First-principles data

With rSCAN, we obtain for the (010) surface plane of monoclinic AlGaAs₂ (aluminum gallium arsenide) [Cm, #8] (slab thickness = 7.9 Å) (remark: doubtful: it includes the strain energy of another functional's geometry) a specific surface energy of 0.69 J/m².
Calculations on the (100) surface of Zn4Se2TeS [I-42m] (5.7 Å film) with r²SCAN yield a specific surface energy of 0.39 J/m².